Relaxed structures from a DFT study of an adlayer of atomic N on Al/Ru-terminated RuAl(110)

They can include metastable forms and reference structures, such as a clean host or a free molecule. Learned potentials proposed many of the starting structures, and made any amorphous part.

A slab (Al32NRu32), relaxed in rev-vdW-DF2 with the first 32 atoms held:
65
Lattice="10.3674 0 0 -3.4558 9.7744 0 0 0 22.5" pbc="T T F"
Ru 0.864 1.222 6
Al 3.456 1.222 6
Ru 6.048 1.222 6
Al 8.639 1.222 6
Al 0 3.665 6
Ru 2.592 3.665 6
Al 5.184 3.665 6
Ru 7.776 3.665 6
Ru -0.864 6.109 6
Al 1.728 6.109 6
Ru 4.32 6.109 6
Al 6.912 6.109 6
Al -1.728 8.553 6
Ru 0.864 8.553 6
Al 3.456 8.553 6
Ru 6.048 8.553 6
Al 0 0 8.116
Ru 2.592 0 8.116
Al 5.184 0 8.116
Ru 7.776 0 8.116
Ru -0.864 2.444 8.116
Al 1.728 2.444 8.116
Ru 4.32 2.444 8.116
Al 6.912 2.444 8.116
Al -1.728 4.887 8.116
Ru 0.864 4.887 8.116
Al 3.456 4.887 8.116
Ru 6.048 4.887 8.116
Ru -2.592 7.331 8.116
Al 0 7.331 8.116
Ru 2.592 7.331 8.116
Al 5.184 7.331 8.116
Ru 0.857 1.221 10.199
Al 3.434 1.193 10.185
Ru 6.033 1.239 10.229
Al 8.643 1.219 10.217
Al -0.005 3.663 10.205
Ru 2.606 3.655 10.242
Al 5.178 3.667 10.19
Ru 7.753 3.673 10.229
Ru -0.859 6.106 10.204
Al 1.727 6.109 10.217
Ru 4.333 6.098 10.241
Al 6.929 6.138 10.184
Ru 0.867 8.548 10.204
Al -1.727 8.55 10.234
Al 3.455 8.556 10.205
Ru 6.045 8.557 10.199
Ru 2.607 0.037 12.315
Ru -0.834 2.449 12.31
Al 1.712 2.438 12.315
Al 7.015 2.369 12.305
Ru 0.802 4.889 12.303
Al -0.028 7.349 12.343
Al 5.181 7.346 12.315
Ru 7.745 7.304 12.314
Ru 2.569 7.388 12.303
Ru 4.326 9.746 12.31
Al -3.447 9.766 12.341
Al 5.182 0.016 12.355
Ru 4.353 2.482 12.371
Ru 6.022 4.843 12.369
Al 8.621 4.88 12.356
Al 3.308 4.99 12.371
N 4.737 3.982 13.396

A slab (Al32NRu32), relaxed in rev-vdW-DF2 with the first 32 atoms held:
65
Lattice="10.3674 0 0 -3.4558 9.7744 0 0 0 22.5" pbc="T T F"
Ru 0.864 1.222 6
Al 3.456 1.222 6
Ru 6.048 1.222 6
Al 8.639 1.222 6
Al 0 3.665 6
Ru 2.592 3.665 6
Al 5.184 3.665 6
Ru 7.776 3.665 6
Ru -0.864 6.109 6
Al 1.728 6.109 6
Ru 4.32 6.109 6
Al 6.912 6.109 6
Al -1.728 8.553 6
Ru 0.864 8.553 6
Al 3.456 8.553 6
Ru 6.048 8.553 6
Al 0 0 8.116
Ru 2.592 0 8.116
Al 5.184 0 8.116
Ru 7.776 0 8.116
Ru -0.864 2.444 8.116
Al 1.728 2.444 8.116
Ru 4.32 2.444 8.116
Al 6.912 2.444 8.116
Al -1.728 4.887 8.116
Ru 0.864 4.887 8.116
Al 3.456 4.887 8.116
Ru 6.048 4.887 8.116
Ru -2.592 7.331 8.116
Al 0 7.331 8.116
Ru 2.592 7.331 8.116
Al 5.184 7.331 8.116
Ru 0.864 1.221 10.214
Al 3.446 1.202 10.214
Al 8.65 1.242 10.214
Al 0.015 3.674 10.203
Ru 2.604 3.657 10.205
Al 5.2 3.682 10.214
Ru 7.789 3.685 10.204
Ru -0.864 6.109 10.194
Al 1.724 6.092 10.204
Ru 4.32 6.109 10.214
Al 6.915 6.126 10.203
Al -1.743 8.544 10.203
Ru 0.851 8.533 10.203
Al 3.441 8.537 10.214
Ru 6.035 8.561 10.205
Ru 6.048 1.222 10.273
Ru 7.708 0.047 12.288
Al 10.291 0.007 12.334
Al 1.803 2.438 12.334
Ru 4.388 2.396 12.289
Ru -0.774 2.483 12.301
Al 3.486 4.817 12.334
Al -1.691 4.942 12.338
Ru 0.88 4.876 12.319
Ru 6.054 4.986 12.301
Ru 2.585 7.233 12.3
Al -0.038 7.277 12.338
Ru 7.759 7.343 12.319
Al 5.153 7.399 12.335
Ru -0.955 9.735 12.3
Al 7.119 2.735 12.443
Al 1.522 9.483 12.442
N 6.048 1.222 12.554

A slab (Al32N4Ru32), relaxed in rev-vdW-DF2 with the first 32 atoms held:
68
Lattice="10.3674 0 0 -3.4558 9.7744 0 0 0 22.5" pbc="T T F"
Ru 0.864 1.222 6
Al 3.456 1.222 6
Ru 6.048 1.222 6
Al 8.639 1.222 6
Al 0 3.665 6
Ru 2.592 3.665 6
Al 5.184 3.665 6
Ru 7.776 3.665 6
Ru -0.864 6.109 6
Al 1.728 6.109 6
Ru 4.32 6.109 6
Al 6.912 6.109 6
Al -1.728 8.553 6
Ru 0.864 8.553 6
Al 3.456 8.553 6
Ru 6.048 8.553 6
Al 0 0 8.116
Ru 2.592 0 8.116
Al 5.184 0 8.116
Ru 7.776 0 8.116
Ru -0.864 2.444 8.116
Al 1.728 2.444 8.116
Ru 4.32 2.444 8.116
Al 6.912 2.444 8.116
Al -1.728 4.887 8.116
Ru 0.864 4.887 8.116
Al 3.456 4.887 8.116
Ru 6.048 4.887 8.116
Ru -2.592 7.331 8.116
Al 0 7.331 8.116
Ru 2.592 7.331 8.116
Al 5.184 7.331 8.116
Al 3.455 1.221 10.148
Al 8.64 1.222 10.149
Ru 0.864 1.222 10.231
Ru 6.048 1.222 10.232
Al -0.001 3.665 10.195
Al 5.183 3.665 10.195
Al 1.728 6.109 10.156
Al 6.912 6.109 10.156
Al -1.727 8.553 10.195
Al 3.457 8.553 10.195
Ru 2.595 3.665 10.253
Ru 7.779 3.665 10.253
Ru -0.864 6.109 10.278
Ru 4.32 6.109 10.278
Ru 0.861 8.553 10.253
Ru 6.045 8.553 10.253
Al 5.13 0.071 12.276
Al 10.314 0.071 12.276
Al 1.782 2.373 12.276
Al 6.966 2.373 12.276
Ru -0.837 2.48 12.398
Ru 4.346 2.48 12.398
Ru 0.814 4.814 12.404
Ru 5.998 4.814 12.405
Al 3.311 4.949 12.352
Al 8.495 4.949 12.353
Al 0.145 7.269 12.353
Al 5.329 7.269 12.352
Ru -2.542 7.404 12.404
Ru 2.642 7.404 12.404
Ru -0.89 9.738 12.398
Ru 4.293 9.738 12.398
N -0.509 4 13.436
N 4.675 3.998 13.437
N -1.218 8.219 13.436
N 3.965 8.219 13.436

A slab (Al32N4Ru32), relaxed in rev-vdW-DF2 with the first 32 atoms held:
68
Lattice="10.3674 0 0 -3.4558 9.7744 0 0 0 22.5" pbc="T T F"
Ru 0.864 1.222 6
Al 3.456 1.222 6
Ru 6.048 1.222 6
Al 8.639 1.222 6
Al 0 3.665 6
Ru 2.592 3.665 6
Al 5.184 3.665 6
Ru 7.776 3.665 6
Ru -0.864 6.109 6
Al 1.728 6.109 6
Ru 4.32 6.109 6
Al 6.912 6.109 6
Al -1.728 8.553 6
Ru 0.864 8.553 6
Al 3.456 8.553 6
Ru 6.048 8.553 6
Al 0 0 8.116
Ru 2.592 0 8.116
Al 5.184 0 8.116
Ru 7.776 0 8.116
Ru -0.864 2.444 8.116
Al 1.728 2.444 8.116
Ru 4.32 2.444 8.116
Al 6.912 2.444 8.116
Al -1.728 4.887 8.116
Ru 0.864 4.887 8.116
Al 3.456 4.887 8.116
Ru 6.048 4.887 8.116
Ru -2.592 7.331 8.116
Al 0 7.331 8.116
Ru 2.592 7.331 8.116
Al 5.184 7.331 8.116
Al 3.458 1.22 10.161
Al 8.647 1.216 10.152
Al -0.005 3.669 10.193
Al 5.175 3.671 10.197
Ru 7.773 3.659 10.249
Ru -0.858 6.113 10.249
Al 1.736 6.104 10.152
Ru 4.329 6.118 10.234
Al 6.917 6.105 10.155
Ru 6.042 8.541 10.234
Al -1.736 8.559 10.196
Al 3.45 8.557 10.192
Ru 0.866 1.235 10.257
Ru 6.055 1.226 10.273
Ru 2.58 3.659 10.257
Ru 0.863 8.544 10.273
Al 10.294 0.018 12.266
Al 5.055 0.091 12.321
Al 8.568 4.937 12.255
Al 3.414 4.95 12.267
Al 5.274 7.266 12.31
Al 1.869 2.344 12.402
Al 7.06 2.372 12.356
Ru -0.809 2.483 12.402
Ru 4.37 2.522 12.397
Ru 0.845 4.822 12.403
Ru 6.024 4.837 12.392
Al 0.117 7.214 12.356
Ru -2.552 7.37 12.392
Ru 2.657 7.367 12.393
Ru -0.921 9.701 12.397
Ru 4.308 9.701 12.394
N 0.505 3.308 13.443
N 5.709 3.314 13.44
N -1.222 8.175 13.44
N 2.953 8.908 13.406

A slab (Al32N4Ru32), relaxed in rev-vdW-DF2 with the first 32 atoms held:
68
Lattice="10.3674 0 0 -3.4558 9.7744 0 0 0 22.5" pbc="T T F"
Ru 0.864 1.222 6
Al 3.456 1.222 6
Ru 6.048 1.222 6
Al 8.639 1.222 6
Al 0 3.665 6
Ru 2.592 3.665 6
Al 5.184 3.665 6
Ru 7.776 3.665 6
Ru -0.864 6.109 6
Al 1.728 6.109 6
Ru 4.32 6.109 6
Al 6.912 6.109 6
Al -1.728 8.553 6
Ru 0.864 8.553 6
Al 3.456 8.553 6
Ru 6.048 8.553 6
Al 0 0 8.116
Ru 2.592 0 8.116
Al 5.184 0 8.116
Ru 7.776 0 8.116
Ru -0.864 2.444 8.116
Al 1.728 2.444 8.116
Ru 4.32 2.444 8.116
Al 6.912 2.444 8.116
Al -1.728 4.887 8.116
Ru 0.864 4.887 8.116
Al 3.456 4.887 8.116
Ru 6.048 4.887 8.116
Ru -2.592 7.331 8.116
Al 0 7.331 8.116
Ru 2.592 7.331 8.116
Al 5.184 7.331 8.116
Ru 0.878 1.234 10.248
Al 3.469 1.213 10.161
Ru 6.061 1.234 10.248
Al 8.652 1.212 10.161
Ru 2.584 3.648 10.248
Ru 7.768 3.648 10.248
Al -0.009 3.672 10.195
Al 5.174 3.672 10.195
Ru -0.85 6.122 10.248
Al 1.741 6.1 10.161
Ru 4.333 6.122 10.248
Al 6.924 6.099 10.16
Ru 0.856 8.535 10.248
Ru 6.04 8.535 10.248
Al -1.737 8.559 10.195
Al 3.447 8.559 10.195
Al 5.124 0.042 12.244
Al 10.307 0.042 12.244
Al 3.396 4.929 12.244
Al 8.579 4.929 12.244
Al 1.899 2.323 12.407
Al 7.083 2.322 12.407
Ru -0.786 2.487 12.387
Ru 4.397 2.487 12.387
Ru 0.848 4.8 12.387
Ru 6.032 4.799 12.387
Al 0.171 7.21 12.406
Al 5.355 7.21 12.408
Ru -2.514 7.374 12.387
Ru 2.669 7.374 12.387
Ru -0.879 9.686 12.387
Ru 4.304 9.686 12.387
N 0.549 3.277 13.445
N 5.733 3.276 13.444
N -1.179 8.164 13.445
N 4.005 8.163 13.444

A slab (Al32N4Ru32), relaxed in rev-vdW-DF2 with the first 32 atoms held:
68
Lattice="10.3674 0 0 -3.4558 9.7744 0 0 0 22.5" pbc="T T F"
Ru 0.864 1.222 6
Al 3.456 1.222 6
Ru 6.048 1.222 6
Al 8.639 1.222 6
Al 0 3.665 6
Ru 2.592 3.665 6
Al 5.184 3.665 6
Ru 7.776 3.665 6
Ru -0.864 6.109 6
Al 1.728 6.109 6
Ru 4.32 6.109 6
Al 6.912 6.109 6
Al -1.728 8.553 6
Ru 0.864 8.553 6
Al 3.456 8.553 6
Ru 6.048 8.553 6
Al 0 0 8.116
Ru 2.592 0 8.116
Al 5.184 0 8.116
Ru 7.776 0 8.116
Ru -0.864 2.444 8.116
Al 1.728 2.444 8.116
Ru 4.32 2.444 8.116
Al 6.912 2.444 8.116
Al -1.728 4.887 8.116
Ru 0.864 4.887 8.116
Al 3.456 4.887 8.116
Ru 6.048 4.887 8.116
Ru -2.592 7.331 8.116
Al 0 7.331 8.116
Ru 2.592 7.331 8.116
Al 5.184 7.331 8.116
Al 8.632 1.217 10.148
Ru 0.861 1.233 10.24
Ru 6.058 1.212 10.211
Al 3.47 1.25 10.188
Al 5.159 3.643 10.186
Al 0.002 3.664 10.191
Ru 2.569 3.675 10.214
Al 1.735 6.103 10.152
Al 6.905 6.092 10.173
Al -1.72 8.57 10.18
Al 3.451 8.561 10.192
Ru 7.778 3.657 10.253
Ru -0.874 6.118 10.278
Ru 4.327 6.112 10.269
Ru 6.067 8.54 10.283
Ru 0.859 8.555 10.265
Al 5.093 0.109 12.273
Al 10.293 0.083 12.284
Al 1.82 2.368 12.302
Ru 4.325 2.481 12.32
Al 6.866 2.452 12.345
Al 3.453 4.86 12.326
Al 8.626 4.896 12.265
Al 0.161 7.223 12.343
Al 5.17 7.385 12.329
Ru 7.702 0.044 12.396
Ru -0.847 2.471 12.388
Ru 0.905 4.8 12.392
Ru 6.088 4.925 12.391
Ru 2.627 7.384 12.395
Ru -0.928 9.69 12.384
Ru -2.575 7.326 12.555
N -0.433 3.963 13.422
N -1.1 8.165 13.44
N 3.855 8.3 13.448
N 6.386 6.417 13.466

A slab (Al32N6Ru32), relaxed in rev-vdW-DF2 with the first 32 atoms held:
70
Lattice="10.3674 0 0 -3.4558 9.7744 0 0 0 22.5" pbc="T T F"
Ru 0.864 1.222 6
Al 3.456 1.222 6
Ru 6.048 1.222 6
Al 8.639 1.222 6
Al 0 3.665 6
Ru 2.592 3.665 6
Al 5.184 3.665 6
Ru 7.776 3.665 6
Ru -0.864 6.109 6
Al 1.728 6.109 6
Ru 4.32 6.109 6
Al 6.912 6.109 6
Al -1.728 8.553 6
Ru 0.864 8.553 6
Al 3.456 8.553 6
Ru 6.048 8.553 6
Al 0 0 8.116
Ru 2.592 0 8.116
Al 5.184 0 8.116
Ru 7.776 0 8.116
Ru -0.864 2.444 8.116
Al 1.728 2.444 8.116
Ru 4.32 2.444 8.116
Al 6.912 2.444 8.116
Al -1.728 4.887 8.116
Ru 0.864 4.887 8.116
Al 3.456 4.887 8.116
Ru 6.048 4.887 8.116
Ru -2.592 7.331 8.116
Al 0 7.331 8.116
Ru 2.592 7.331 8.116
Al 5.184 7.331 8.116
Al 3.456 1.222 10.113
Al 8.639 1.222 10.122
Al 1.728 6.109 10.113
Al 6.911 6.109 10.122
Al 0.001 3.591 10.191
Al 5.183 3.74 10.191
Ru 7.776 3.666 10.204
Al -1.727 8.478 10.191
Al 3.455 8.627 10.191
Ru 6.048 8.553 10.204
Ru 0.897 1.158 10.277
Ru 6.015 1.286 10.276
Ru -0.831 6.045 10.277
Ru 4.287 6.173 10.276
Ru 2.592 3.666 10.378
Ru 0.864 8.553 10.378
Al 5.021 0.297 12.34
Al 1.89 2.148 12.34
Al 6.923 2.558 12.271
Al 8.626 4.774 12.271
Al 3.292 5.184 12.341
Al 0.164 7.035 12.341
Al 5.196 7.444 12.271
Al 6.899 9.661 12.271
Ru 7.851 0.142 12.395
Ru 9.426 2.302 12.396
Ru 6.123 5.029 12.395
Ru 7.699 7.189 12.396
Ru 4.416 2.839 12.523
Ru 0.766 4.492 12.522
Ru 2.689 7.727 12.523
Ru -0.961 9.38 12.522
N 3.455 1.222 13.042
N 1.727 6.109 13.041
N 0.496 2.872 13.443
N 4.685 4.46 13.443
N -1.231 7.759 13.443
N 2.959 9.347 13.443

A slab (Al32N6Ru32), relaxed in rev-vdW-DF2 with the first 32 atoms held:
70
Lattice="10.3674 0 0 -3.4558 9.7744 0 0 0 22.5" pbc="T T F"
Ru 0.864 1.222 6
Al 3.456 1.222 6
Ru 6.048 1.222 6
Al 8.639 1.222 6
Al 0 3.665 6
Ru 2.592 3.665 6
Al 5.184 3.665 6
Ru 7.776 3.665 6
Ru -0.864 6.109 6
Al 1.728 6.109 6
Ru 4.32 6.109 6
Al 6.912 6.109 6
Al -1.728 8.553 6
Ru 0.864 8.553 6
Al 3.456 8.553 6
Ru 6.048 8.553 6
Al 0 0 8.116
Ru 2.592 0 8.116
Al 5.184 0 8.116
Ru 7.776 0 8.116
Ru -0.864 2.444 8.116
Al 1.728 2.444 8.116
Ru 4.32 2.444 8.116
Al 6.912 2.444 8.116
Al -1.728 4.887 8.116
Ru 0.864 4.887 8.116
Al 3.456 4.887 8.116
Ru 6.048 4.887 8.116
Ru -2.592 7.331 8.116
Al 0 7.331 8.116
Ru 2.592 7.331 8.116
Al 5.184 7.331 8.116
Al 3.455 1.225 10.121
Al 8.643 1.228 10.152
Al 0.038 3.631 10.184
Al 5.23 3.713 10.176
Ru 7.803 3.665 10.216
Ru -0.86 6.102 10.245
Al 1.725 6.106 10.157
Al 6.908 6.099 10.161
Al -1.76 8.514 10.169
Ru 6.026 8.548 10.246
Al 3.408 8.592 10.18
Ru 0.877 1.178 10.281
Ru 6.031 1.263 10.279
Ru 2.65 3.659 10.323
Ru 4.306 6.126 10.262
Ru 0.808 8.567 10.316
Al -1.694 4.839 12.216
Al 5.022 7.455 12.249
Al 5.006 0.19 12.312
Al 1.905 2.257 12.312
Al 7.039 2.506 12.294
Al 6.774 9.765 12.289
Ru 7.677 0.061 12.402
Ru -0.794 2.439 12.409
Ru 0.85 4.723 12.396
Ru 6.168 4.943 12.428
Al 3.315 5.138 12.397
Al 0.112 7.075 12.355
Ru 2.548 7.517 12.411
Ru 4.5 2.761 12.452
Ru 7.701 7.232 12.531
Ru -1.049 9.444 12.462
N 3.451 1.224 12.955
N 0.609 3.172 13.429
N 6.172 6.643 13.438
N 2.888 9.035 13.45
N 4.644 4.31 13.465
N -1.188 7.881 13.484

A slab (Al32N6Ru32), relaxed in rev-vdW-DF2 with the first 32 atoms held:
70
Lattice="10.3674 0 0 -3.4558 9.7744 0 0 0 22.5" pbc="T T F"
Ru 0.864 1.222 6
Al 3.456 1.222 6
Ru 6.048 1.222 6
Al 8.639 1.222 6
Al 0 3.665 6
Ru 2.592 3.665 6
Al 5.184 3.665 6
Ru 7.776 3.665 6
Ru -0.864 6.109 6
Al 1.728 6.109 6
Ru 4.32 6.109 6
Al 6.912 6.109 6
Al -1.728 8.553 6
Ru 0.864 8.553 6
Al 3.456 8.553 6
Ru 6.048 8.553 6
Al 0 0 8.116
Ru 2.592 0 8.116
Al 5.184 0 8.116
Ru 7.776 0 8.116
Ru -0.864 2.444 8.116
Al 1.728 2.444 8.116
Ru 4.32 2.444 8.116
Al 6.912 2.444 8.116
Al -1.728 4.887 8.116
Ru 0.864 4.887 8.116
Al 3.456 4.887 8.116
Ru 6.048 4.887 8.116
Ru -2.592 7.331 8.116
Al 0 7.331 8.116
Ru 2.592 7.331 8.116
Al 5.184 7.331 8.116
Al 8.639 1.228 10.11
Al 1.726 6.109 10.11
Ru 0.871 1.203 10.24
Al 3.458 1.227 10.17
Ru 6.041 1.237 10.247
Al -0.037 3.61 10.179
Al 5.141 3.686 10.18
Ru 7.738 3.673 10.224
Al 6.903 6.104 10.172
Al -1.684 8.534 10.177
Ru 6.081 8.543 10.237
Al 3.483 8.608 10.18
Ru 2.537 3.686 10.324
Ru -0.853 6.077 10.293
Ru 4.301 6.147 10.301
Ru 0.915 8.536 10.326
Al 8.6 4.794 12.233
Al 6.886 2.502 12.286
Al 3.256 5.101 12.329
Al 0.193 7.099 12.324
Al 5.157 7.472 12.261
Al -3.435 9.748 12.26
Ru 7.862 0.126 12.383
Al 5.066 0.251 12.377
Al 1.851 2.196 12.365
Ru 9.395 2.336 12.383
Ru 4.339 2.616 12.405
Ru -0.885 9.587 12.396
Ru 0.712 4.529 12.485
Ru 6.08 4.936 12.459
Ru -2.541 7.277 12.548
Ru 2.71 7.685 12.495
N 1.718 6.103 13.034
N 4.492 4.187 13.402
N -1.017 8.024 13.436
N 0.418 2.946 13.451
N 6.309 6.6 13.461
N 3.045 9.257 13.465

A slab (Al32N6Ru32), relaxed in rev-vdW-DF2 with the first 32 atoms held:
70
Lattice="10.3674 0 0 -3.4558 9.7744 0 0 0 22.5" pbc="T T F"
Ru 0.864 1.222 6
Al 3.456 1.222 6
Ru 6.048 1.222 6
Al 8.639 1.222 6
Al 0 3.665 6
Ru 2.592 3.665 6
Al 5.184 3.665 6
Ru 7.776 3.665 6
Ru -0.864 6.109 6
Al 1.728 6.109 6
Ru 4.32 6.109 6
Al 6.912 6.109 6
Al -1.728 8.553 6
Ru 0.864 8.553 6
Al 3.456 8.553 6
Ru 6.048 8.553 6
Al 0 0 8.116
Ru 2.592 0 8.116
Al 5.184 0 8.116
Ru 7.776 0 8.116
Ru -0.864 2.444 8.116
Al 1.728 2.444 8.116
Ru 4.32 2.444 8.116
Al 6.912 2.444 8.116
Al -1.728 4.887 8.116
Ru 0.864 4.887 8.116
Al 3.456 4.887 8.116
Ru 6.048 4.887 8.116
Ru -2.592 7.331 8.116
Al 0 7.331 8.116
Ru 2.592 7.331 8.116
Al 5.184 7.331 8.116
Al 3.431 1.21 10.14
Al 8.634 1.223 10.13
Al 1.733 6.116 10.123
Al -1.711 8.499 10.147
Al -0.009 3.595 10.184
Al 5.156 3.719 10.189
Ru 7.75 3.68 10.238
Ru -0.819 6.046 10.241
Al 6.929 6.128 10.177
Al 3.451 8.631 10.187
Ru 6.059 8.553 10.211
Ru 0.879 1.175 10.251
Ru 5.997 1.297 10.293
Ru 2.575 3.679 10.35
Ru 4.305 6.16 10.287
Ru 0.886 8.54 10.316
Al 8.664 4.813 12.224
Al 5.109 7.508 12.246
Al 4.968 0.238 12.306
Al 1.877 2.152 12.327
Al 7.023 2.478 12.322
Al 3.352 5.093 12.294
Al 0.081 7.123 12.33
Al 6.892 9.681 12.306
Ru 7.826 0.12 12.385
Ru 9.482 2.325 12.385
Ru -2.518 7.206 12.395
Ru -1.013 9.41 12.402
Ru 0.784 4.52 12.508
Ru 2.644 7.707 12.522
Ru 4.431 2.795 12.553
Ru 6.085 5.03 12.584
N 3.422 1.198 13.023
N 1.727 6.105 13.002
N 6.349 6.727 13.417
N 2.926 9.352 13.431
N 0.527 2.915 13.459
N 5.889 3.433 13.537

A slab (Al32N8Ru32), relaxed in rev-vdW-DF2 with the first 32 atoms held:
72
Lattice="10.3674 0 0 -3.4558 9.7744 0 0 0 22.5" pbc="T T F"
Ru 0.864 1.222 6
Al 3.456 1.222 6
Ru 6.048 1.222 6
Al 8.639 1.222 6
Al 0 3.665 6
Ru 2.592 3.665 6
Al 5.184 3.665 6
Ru 7.776 3.665 6
Ru -0.864 6.109 6
Al 1.728 6.109 6
Ru 4.32 6.109 6
Al 6.912 6.109 6
Al -1.728 8.553 6
Ru 0.864 8.553 6
Al 3.456 8.553 6
Ru 6.048 8.553 6
Al 0 0 8.116
Ru 2.592 0 8.116
Al 5.184 0 8.116
Ru 7.776 0 8.116
Ru -0.864 2.444 8.116
Al 1.728 2.444 8.116
Ru 4.32 2.444 8.116
Al 6.912 2.444 8.116
Al -1.728 4.887 8.116
Ru 0.864 4.887 8.116
Al 3.456 4.887 8.116
Ru 6.048 4.887 8.116
Ru -2.592 7.331 8.116
Al 0 7.331 8.116
Ru 2.592 7.331 8.116
Al 5.184 7.331 8.116
Al 3.461 1.226 10.113
Al 1.723 6.104 10.114
Al 8.643 1.233 10.174
Al -0.007 3.598 10.175
Al 5.191 3.732 10.176
Ru 7.776 3.665 10.201
Al 6.908 6.097 10.174
Al -1.705 8.491 10.175
Al 3.433 8.615 10.176
Ru 6.048 8.553 10.233
Ru 0.898 1.17 10.27
Ru 6.024 1.264 10.265
Ru -0.84 6.067 10.265
Ru 4.286 6.161 10.27
Ru 2.592 3.665 10.365
Ru 0.864 8.552 10.363
Al 6.914 2.559 12.224
Al 8.638 4.771 12.224
Al 5.078 7.482 12.228
Al -3.349 9.623 12.228
Al 5.01 0.313 12.31
Al 1.918 2.144 12.338
Al 3.267 5.186 12.338
Al 0.175 7.017 12.31
Ru 9.421 2.336 12.431
Ru 6.131 4.995 12.431
Ru 4.437 2.848 12.483
Ru 0.748 4.482 12.483
Ru 2.651 7.734 12.516
Ru -0.922 9.37 12.516
Ru 7.758 0.147 12.561
Ru 7.794 7.183 12.561
N 3.482 1.237 12.998
N 1.703 6.093 12.998
N 9.323 0.638 13.45
N 6.229 6.692 13.45
N 0.627 2.902 13.462
N 4.558 4.428 13.462
N -1.061 7.788 13.514
N 2.79 9.316 13.514

A slab (Al32N8Ru32), relaxed in rev-vdW-DF2 with the first 32 atoms held:
72
Lattice="10.3674 0 0 -3.4558 9.7744 0 0 0 22.5" pbc="T T F"
Ru 0.864 1.222 6
Al 3.456 1.222 6
Ru 6.048 1.222 6
Al 8.639 1.222 6
Al 0 3.665 6
Ru 2.592 3.665 6
Al 5.184 3.665 6
Ru 7.776 3.665 6
Ru -0.864 6.109 6
Al 1.728 6.109 6
Ru 4.32 6.109 6
Al 6.912 6.109 6
Al -1.728 8.553 6
Ru 0.864 8.553 6
Al 3.456 8.553 6
Ru 6.048 8.553 6
Al 0 0 8.116
Ru 2.592 0 8.116
Al 5.184 0 8.116
Ru 7.776 0 8.116
Ru -0.864 2.444 8.116
Al 1.728 2.444 8.116
Ru 4.32 2.444 8.116
Al 6.912 2.444 8.116
Al -1.728 4.887 8.116
Ru 0.864 4.887 8.116
Al 3.456 4.887 8.116
Ru 6.048 4.887 8.116
Ru -2.592 7.331 8.116
Al 0 7.331 8.116
Ru 2.592 7.331 8.116
Al 5.184 7.331 8.116
Al 1.712 6.117 10.111
Al 6.927 6.101 10.111
Ru 0.864 1.222 10.225
Al 3.462 1.219 10.182
Ru 6.048 1.222 10.215
Al 8.633 1.224 10.182
Al -0.062 3.664 10.191
Al 5.107 3.667 10.175
Al -1.666 8.553 10.19
Al 3.532 8.551 10.174
Ru 2.525 3.669 10.272
Ru 7.715 3.67 10.251
Ru -0.864 6.109 10.318
Ru 0.924 8.548 10.251
Ru 6.115 8.549 10.272
Ru 4.32 6.109 10.36
Al -0.014 0.095 12.231
Al 1.741 2.348 12.231
Al 6.69 2.506 12.189
Al 1.95 9.712 12.189
Al 8.433 4.889 12.263
Al 3.084 5.004 12.275
Al 5.558 7.213 12.276
Al 0.207 7.329 12.263
Ru 2.766 0.041 12.571
Ru 7.892 0.06 12.574
Ru 4.204 2.385 12.574
Ru 9.331 2.404 12.572
Ru 0.533 4.675 12.584
Ru 5.696 4.681 12.562
Ru -2.26 7.544 12.584
Ru 2.945 7.539 12.561
N 6.987 6.033 12.955
N 1.655 6.186 12.954
N 4.305 0.717 13.457
N 7.791 1.728 13.457
N 0.48 3.006 13.473
N 4.149 4.045 13.465
N 4.493 8.174 13.463
N -2.208 9.214 13.472

A slab (Al32N8Ru32), relaxed in rev-vdW-DF2 with the first 32 atoms held:
72
Lattice="10.3674 0 0 -3.4558 9.7744 0 0 0 22.5" pbc="T T F"
Ru 0.864 1.222 6
Al 3.456 1.222 6
Ru 6.048 1.222 6
Al 8.639 1.222 6
Al 0 3.665 6
Ru 2.592 3.665 6
Al 5.184 3.665 6
Ru 7.776 3.665 6
Ru -0.864 6.109 6
Al 1.728 6.109 6
Ru 4.32 6.109 6
Al 6.912 6.109 6
Al -1.728 8.553 6
Ru 0.864 8.553 6
Al 3.456 8.553 6
Ru 6.048 8.553 6
Al 0 0 8.116
Ru 2.592 0 8.116
Al 5.184 0 8.116
Ru 7.776 0 8.116
Ru -0.864 2.444 8.116
Al 1.728 2.444 8.116
Ru 4.32 2.444 8.116
Al 6.912 2.444 8.116
Al -1.728 4.887 8.116
Ru 0.864 4.887 8.116
Al 3.456 4.887 8.116
Ru 6.048 4.887 8.116
Ru -2.592 7.331 8.116
Al 0 7.331 8.116
Ru 2.592 7.331 8.116
Al 5.184 7.331 8.116
Al 3.453 1.225 10.114
Al 1.725 6.112 10.115
Al 8.64 1.215 10.172
Al 0.008 3.609 10.174
Al 5.18 3.731 10.173
Ru 7.779 3.656 10.221
Al 6.912 6.102 10.172
Al -1.72 8.496 10.174
Ru 6.051 8.543 10.221
Al 3.452 8.618 10.173
Ru 0.888 1.178 10.263
Ru 6.016 1.27 10.272
Ru -0.84 6.065 10.264
Ru 4.288 6.157 10.272
Ru 2.593 3.674 10.361
Ru 0.865 8.561 10.361
Al 6.805 2.618 12.249
Al 8.629 4.801 12.212
Al 5.078 7.505 12.248
Al 6.902 9.688 12.212
Al 4.982 0.316 12.333
Al 1.891 2.162 12.3
Al 3.253 5.204 12.335
Al 0.162 7.048 12.302
Ru 7.828 0.134 12.426
Ru 6.1 5.021 12.427
Ru 4.384 2.855 12.498
Ru 0.737 4.501 12.502
Ru 2.656 7.742 12.498
Ru -0.99 9.388 12.503
Ru 9.485 2.317 12.565
Ru 7.758 7.204 12.566
N 3.419 1.242 12.99
N 1.691 6.13 12.991
N 7.934 1.8 13.472
N 0.646 2.908 13.494
N 4.534 4.434 13.47
N 6.206 6.687 13.472
N -1.081 7.797 13.496
N 2.808 9.321 13.47
